Simulation summary

La3Ga5O12 [Ia-3d] was studied in r²SCAN, where its vibrational free energy (50 K) equals 63 meV/atom, its vibrational free energy (100 K) equals 61 meV/atom, its vibrational free energy (200 K) equals 52 meV/atom, its vibrational free energy (298 K) equals 36 meV/atom, its vibrational free energy (600 K) equals -52 meV/atom and its vibrational free energy (1000 K) equals -225 meV/atom. La2MnAgAs2O2 [P-4m2] was studied in r²SCAN, where its vibrational free energy (50 K) equals 34 meV/atom, its vibrational free energy (100 K) equals 30 meV/atom, its vibrational free energy (200 K) equals 10 meV/atom, its vibrational free energy (298 K) equals -20 meV/atom, its vibrational free energy (600 K) equals -155 meV/atom and its vibrational free energy (1000 K) equals -392 meV/atom. Within r²SCAN+U, cubic CdMn7O12 [Im-3, cubic] is found to have a vibrational free energy (50 K) of 62 meV/atom, a vibrational free energy (100 K) of 60 meV/atom, a vibrational free energy (200 K) of 50 meV/atom, a vibrational free energy (298 K) of 33 meV/atom, a vibrational free energy (600 K) of -56 meV/atom and a vibrational free energy (1000 K) of -231 meV/atom. Within r²SCAN+U, triclinic MgMo2O2(PO4)2 [P-1, triclinic] is found to have a vibrational free energy (50 K) of 88 meV/atom, a vibrational free energy (100 K) of 87 meV/atom, a vibrational free energy (200 K) of 81 meV/atom, a vibrational free energy (298 K) of 68 meV/atom, a vibrational free energy (600 K) of -3 meV/atom and a vibrational free energy (1000 K) of -150 meV/atom. hexagonal Ba2Mg2As2O [P63/mmc, hexagonal] was studied in r²SCAN+rVV10, where its vibrational free energy (50 K) equals 35 meV/atom, its vibrational free energy (100 K) equals 31 meV/atom, its vibrational free energy (200 K) equals 12 meV/atom, its vibrational free energy (298 K) equals -17 meV/atom, its vibrational free energy (600 K) equals -149 meV/atom and its vibrational free energy (1000 K) equals -382 meV/atom. Within r²SCAN, SrHfTeO6 [P-31c] is found to have a vibrational free energy (50 K) of 67 meV/atom, a vibrational free energy (100 K) of 65 meV/atom, a vibrational free energy (200 K) of 55 meV/atom, a vibrational free energy (298 K) of 37 meV/atom, a vibrational free energy (600 K) of -52 meV/atom and a vibrational free energy (1000 K) of -226 meV/atom. Within r²SCAN+U, monoclinic YMnTeO6 [C2/c, monoclinic] is found to have a vibrational free energy (50 K) of 71 meV/atom, a vibrational free energy (100 K) of 70 meV/atom, a vibrational free energy (200 K) of 62 meV/atom, a vibrational free energy (298 K) of 47 meV/atom, a vibrational free energy (600 K) of -34 meV/atom and a vibrational free energy (1000 K) of -196 meV/atom. orthorhombic Sr3MgGe2 [Ibam, orthorhombic] was studied in r²SCAN, where its vibrational free energy (50 K) equals 22 meV/atom, its vibrational free energy (100 K) equals 16 meV/atom, its vibrational free energy (200 K) equals -10 meV/atom, its vibrational free energy (298 K) equals -47 meV/atom, its vibrational free energy (600 K) equals -205 meV/atom and its vibrational free energy (1000 K) equals -475 meV/atom. Within r²SCAN, monoclinic K(HF)(H2PO4) [P21/c, monoclinic] is found to have a vibrational free energy (50 K) of 140 meV/atom, a vibrational free energy (100 K) of 138 meV/atom, a vibrational free energy (200 K) of 128 meV/atom, a vibrational free energy (298 K) of 113 meV/atom, a vibrational free energy (600 K) of 40 meV/atom and a vibrational free energy (1000 K) of -102 meV/atom. Within r²SCAN, monoclinic RbLuBeF6 [P21/m, monoclinic] is found to have a vibrational free energy (50 K) of 57 meV/atom, a vibrational free energy (100 K) of 54 meV/atom, a vibrational free energy (200 K) of 41 meV/atom, a vibrational free energy (298 K) of 20 meV/atom, a vibrational free energy (600 K) of -84 meV/atom and a vibrational free energy (1000 K) of -278 meV/atom. Within r²SCAN, spinel ZnCr2Se4 is found to have a vibrational free energy (50 K) of 33 meV/atom, a vibrational free energy (100 K) of 30 meV/atom, a vibrational free energy (200 K) of 12 meV/atom, a vibrational free energy (298 K) of -15 meV/atom, a vibrational free energy (600 K) of -144 meV/atom and a vibrational free energy (1000 K) of -373 meV/atom. cubic Cs2LiTlCl6 [Fm-3m, cubic] was studied in r²SCAN+rVV10, where its vibrational free energy (50 K) equals 21 meV/atom, its vibrational free energy (100 K) equals 14 meV/atom, its vibrational free energy (200 K) equals -13 meV/atom, its vibrational free energy (298 K) equals -52 meV/atom, its vibrational free energy (600 K) equals -216 meV/atom and its vibrational free energy (1000 K) equals -493 meV/atom.